Simulation summary

Q: What does r2SCAN+U give for Mg14O16VZn (#123)?
A: The zinc 3d occupation number per atom is 9.9, the DOS-weighted average of E − E_VBM over occupied Zn 3d states is -7.02 eV, the vanadium 3d occupation number per atom is 3.6, the DOS-weighted average of E − E_VBM over occupied V 3d states is -1.10 eV, the oxygen 2p occupation number per atom is 5.5 and the DOS-weighted average of E − E_VBM over occupied O 2p states is -4.95 eV.

Q: What does DFT-r2SCAN give for As4La2MnNi3 (#115)?
A: The average La Bader charge is 1.57 e, the average Mn Bader charge is 0.68 e, the average Ni Bader charge is -0.16 e and the average As Bader charge is -0.83 e.

Q: What does r2SCAN+rVV10 shifted to the HSE06 gap give for Br2FK (#123)?
A: The theoretical energy difference ΔE (absorption onset minus band gap) is 1.59 eV, the absorption threshold for vertical transitions at α = 10 μm⁻¹ is 4.13 eV, the direct contribution to the absorption coefficient at 589 nm is 0.00 per μm and the ideal solar cell efficiency η (thickness L = 0.5 μm, direct absorption) is 1.7 %.

Q: What does DFT-r2SCAN give for NiPt9Zr2 (#123)?
A: The Fermi-level DOS projected onto Zr 4d orbitals (per eV per Zr atom) is 0.22, the Fermi-level DOS projected onto Ni 3d orbitals (per eV per Ni atom) is 1.04 and the Fermi-level DOS projected onto Pt 5d orbitals (per eV per Pt atom) is 0.61.

Q: What does r2SCAN+U+rVV10 give for Br12Ca5Mn (#12)?
A: The magnetic moment at the Mn site is 4.59 μ_B.

Task: estimate the DFT-r2SCAN result for IrLa2Zn16 (#160).
Answer: density of states at the Fermi level with spin-orbit coupling 0.41 per eV per atom and binding energy per atom relative to free atoms (SOC included) 2.30 eV/atom

Q: What does DFT-r2SCAN give for La8Rh3Au3N (R-3m)?
A: The volume is 28.6 Å³ per atom.

Task: estimate the DFT-r2SCAN result for AlGa2Sc (#123).
Answer: formation energy from the elements -0.50 eV/atom

Task: estimate the DFT-r2SCAN result for La2O6PtSr (#14).
Answer: splitting of the top two valence bands 0.00 eV

Q: What does r2SCAN+U give for Ni3VO4(AsO4) (C2/m)?
A: The formation energy from the elements is -1.66 eV/atom.

Task: estimate the DFT-r2SCAN result for O2PTi3 (#164).
Answer: average volume of titanium atoms by Bader partitioning 9.4 Å3, average volume of phosphorus atoms by Bader partitioning 19.6 Å3 and average volume of oxygen atoms by Bader partitioning 11.1 Å3

Q: What does r2SCAN+rVV10 give for As3Cs4 (#63)?
A: The cesium 5p occupation number per atom is 5.9, the DOS-weighted average of E − E_VBM over occupied Cs 5p states is -9.84 eV, the arsenic 4s occupation number per atom is 1.7, the DOS-weighted average of E − E_VBM over occupied As 4s states is -9.91 eV, the arsenic 4p occupation number per atom is 4.1 and the DOS-weighted average of E − E_VBM over occupied As 4p states is -1.75 eV.